Simulation summary

[r2SCAN on r2SCAN+rVV10 geometries] bare AlN(10-10), surface N atom (bonded to 3 Al, and to Si of the adsorbate; level with the adsorbate-free surface's top heavy atom; one of 2 alike) beside reacted Si2H6 (split into H4Si2 (on N) and 2 × H (on Al)), coverage 1.08 per nm² (remark: other products may be lower): ground-state Bader charge of N = -2.38 e, final-state Bader charge of N, including the core-hole charge = -1.78 e
[HISS] hexagonal La2O3, Sb(La), total magnetization (μB): 0 for q = +2, 1 for q = +1, metastable minimum for q = +2 (remark: one charge is never the lowest (negative U); the host also self-traps holes; such barriers missed their lab check, and real ones can be far lower): classical activation energy for hole capture at charge +1, from the CC diagram = 0.25 eV, non-radiative hole-capture barrier by Marcus theory, starting from charge state +1 = 0.07 eV